Formula & Symmetry & Theory & Calculated bandgap [eV] \\
\hline
LiMgBN$_2$ & I-4m2 & rMS-RPBEl & 3.10 \\